crystal & system & functional & surface energy γ [J/m²] \\
\hline
beta-GeN$_2$Sr$_2$ & (110) facet, 9.7 Å film & r2SCAN+rVV10 & 0.99 \\